We ran MS-PBEl on HfW2C2 (space group R-3m) and found that its N(E) within ~0.2 eV of EF is 0.427 states/eV per atom.
When NaCaHfNbO6 (space group F-43m) is calculated with DFT-PBEsol, the heat of formation is -2.9 eV per atom.
When Ruddlesden–Popper K2SrTa2O7 (-1% uniaxial strain along [110]) is calculated with DFT-PBEsol, the effective mass of electrons is 0.42 m₀.
We ran GW (G₀W₀@r2SCAN) on PNO2F6 (space group C2/m) (at 2 GPa) and found that its calculated E_gap is 9.7 eV.
We ran DFT-PBEsol on YOs2Ge2 (space group I4/mmm) and found that its average volume per atom is 17 Å³/atom.
When BaSrGeAs2 (space group P21) (+0.75% biaxial strain in the (001) plane) is calculated with DFT-PBEsol, the effective mass of electrons is 0.46 m₀.
We ran DFT-r2SCAN on Pu2O3 (space group P-3m1) (remark: doubtful) and found that its N(E) within ~0.2 eV of EF is 0.842 states/eV per atom and its spin polarisation in the vicinity of the Fermi level is 100 %.
We ran MACE-MPA-0 (machine-learned potential) on Tl2PbMo2O8 (space group R-3m) (remark: without LO-TO splitting) and found that its ω_max(Γ) is 855 cm⁻¹.
We ran TPSS on B2 NiTi (at 16 GPa) and found that its power reflection coefficient at 589 nm is 29.28 %, its optical constant n at 589 nm is 2.476, its optical constant k at λ = 589 nm is 1.386, its optical constant n at 193 nm is 0.712 and its optical constant k at λ = 193 nm is 2.338.
We ran rev-vdW-DF2 on vanadium(V) sulfide (V2S5) (space group P21/m) (+1% uniaxial strain along [010]) and found that its average volume per atom is 20 Å³/atom.
We ran DFT-PBEsol on InAl3As3P (space group Amm2) (+1.5% shear strain between [100] and [001]) and found that its calculated Eg (direct) is 1.050 eV.
We ran DFT-r2SCAN on ZrCd3 (space group Pm-3m) and found that its calculated E_gap is 0.0 eV.
We ran DFT-r2SCAN on Au2InGaTe4 (space group I-42m) and found that its elastic stiffness c44 is 24.12 GPa, its polycrystalline Poisson's ratio ν (Hill average) is 0.350, its longitudinal wave velocity of the polycrystalline aggregate is 3.208 km/s, its vt (polycrystal) is 1.541 km/s and its Debye temperature from elastic constants is 163.1 K.
When PdSiTe (space group Pca21) (+2% biaxial strain in the (100) plane) is calculated with DFT-r2SCAN (remark: doubtful: the average over energy may be far from the value at the Fermi level itself, and can even change the other way), the N(E) within ~0.4 eV of EF is 0.194 states/eV per atom.
When BaCa3Ge4O12 (space group Pm) (-1.2% biaxial strain in the (100) plane) is calculated with DFT-PBEsol, the effective mass of electrons is 0.41 m₀.
We ran DFT-r2SCAN on Ta5WMn4 (space group P4/mmm) (at 6 GPa) and found that its cell parameter a is 3.057 angstrom, its unit cell dimension c is 15.39 angstrom, its mass per unit volume is 15.10 g/cm^3, its mean distance to the closest neighbouring atom is 2.644 angstrom, its shortest bond length from Mn to its first coordination sphere is 2.632 angstrom and its longest Mn–X distance (X = first-shell neighbor) is 2.639 angstrom.